Calculated properties

compound	symmetry	method	result
PtTiO4	Cmmm	DFT-r2SCAN	mass density 7.96 g/cm^3; formation energy ΔE<sub>cp</sub> relative to the most competing phases 14 meV per atom; cohesion energy 5.58 eV per atom
SrRhAs	P2<sub>1</sub>3	DFT-r2SCAN	magnetic moment per atom 0.0 μB per atom
Ta<sub>3</sub>PtGa<sub>2</sub>C	Fd-3m	DFT-r2SCAN	theoretical band-gap energy 0.0 eV
MgCr<sub>4</sub>Pd<sub>5</sub>Pt<sub>2</sub>	P4/mmm	DFT-r2SCAN	modulus of elasticity in shear 76 GPa; elastic modulus (E) 196 GPa